DFT results

[r2SCAN+rVV10] short-circuited metal-ferroelectric-metal capacitor of P4mm KNbO3(001) with NiO2-terminated LaNiO3(001) as the metal, 17 cation planes thick, ending in KO, cubic perovskite LaNiO3 strained to fit the film, abrupt single-domain model, at the interface that the polarization points away from (remark: not checked against measurements): interfacial K–Ni contact density (K in the film, Ni in the electrode) = 25.4 per nm², shortest K(film)–Ni(electrode) distance = 3.31 angstrom, mean contact distance between the film's potassium and the electrode's nickel atoms = 3.31 angstrom, interfacial K–La contact density (K in the film, La in the electrode) = 6.3 per nm², shortest K(film)–La(electrode) distance = 3.61 angstrom, mean contact distance between the film's potassium and the electrode's lanthanum atoms = 3.61 angstrom